A Ga atom (bonded to 5 O; 3.92 Å from the defect) at an O vacancy holding one H (charge -1; as H on metal; the missing O was bonded to 1 In and 2 Ga; nearest metals Ga at 1.4 Å, Ga at 1.6 Å, In at 2.4 Å, Ga at 2.8 Å and Ga at 3.4 Å) in a-In-Ga-O (cation ratio In:Ga = 1:5) was studied in r2SCAN (remark: such values missed their lab check; a learned potential made the glass; metals trap two of the electrons, and in HSE06 such forms are almost never as stable as charge +1; the sign means little, as η is near 1), where its quadrupole coupling C_Q of ⁷¹Ga equals -10.5 MHz and its field-gradient asymmetry η equals 0.96.
A Ga atom (bonded to 4 O; to 5 O without the defect; 2.49 Å from the defect) at an O vacancy holding one H (charge +1; as H on metal; the missing O was bonded to 2 In and 2 Ga; nearest metals Ga at 1.9 Å, In at 2.1 Å, In at 2.3 Å, Ga at 2.5 Å and Ga at 3.7 Å) in a-In-Ga-O (cation ratio In:Ga = 1:2) was studied in LAK on r2SCAN geometries (remark: such values missed their lab check; a learned potential made the glass; the structure isn't a minimum in HSE06), where its quadrupole coupling C_Q of ⁷¹Ga equals 24.4 MHz.
Within HSE06 on r2SCAN geometries, a Ga atom (bonded to 5 O; 3.98 Å from the defect) at interstitial H (charge -1; as H on metal; nearest metals Ga at 1.6 Å, Ga at 1.8 Å, Ga at 3.3 Å, Ga at 3.3 Å and Ga at 3.4 Å) in a-Ga2O3 (remark: such values missed their lab check; a learned potential made the glass; usually not the lowest form at this charge) is found to have a quadrupole coupling C_Q of ⁷¹Ga of -23.8 MHz.
Within r2SCAN with semicore states, a Ga atom (bonded to 4 O at 1.81 to 1.95 Å) (the lower in coupling of 2 such) in a-Ga-Zn-O (cation ratio Ga:Zn = 1:1) (no defects, quench #5) (remark: such values missed their lab check; a learned potential made the glass) is found to have a quadrupole coupling C_Q of ⁷¹Ga of -19.0 MHz.
Within HSE06 on r2SCAN geometries, a Ga atom (bonded to 4 O; 3.95 Å from the defect) at interstitial H (charge +1; as a hydroxyl; nearest metals Ga at 2.3 Å, Ga at 2.4 Å, Ga at 2.5 Å, Ga at 2.6 Å and Ga at 3.4 Å) in a-Ga-Zn-O (cation ratio Ga:Zn = 5:1) (remark: such values missed their lab check; a learned potential made the glass; includes a lasting rearrangement of the glass) is found to have a quadrupole coupling C_Q of ⁷¹Ga of -9.0 MHz.